Calculated properties

| crystal | symmetry | case | functional | remark | result |
|---|---|---|---|---|---|
| FePd2Cu | - | slab cut parallel to the (100) plane, about 8 Å thick ({110} on the underlying tetragonal axes), with Zn for the outermost Cu | LDA | - | magnetic moment 0.9 μB per atom |
| akimotoite (magnesium metasilicate) | - | iridium on the silicon site, 1 in 14 | r²SCAN | - | total magnetic moment per cell 1 μB; largest on-site spin moment 0.536 μB |
| MgYPd (001) | Pnma, no. 62 | 4.3 Å film | PBEsol | doubtful | work function φ 2.7 eV |
| dicobalt boride | I4/mcm, no. 140 | sodium on the cobalt site, 1 in 16 | HSE06 | doubtful: the cell isn't fully relaxed | DOS near E_F (about ±0.4 eV) 0.193 states/eV per atom; spin polarisation of the electronic states near the Fermi level 17.59 %; total magnetic moment per cell 24.16 μB; largest on-site spin moment 2.013 μB |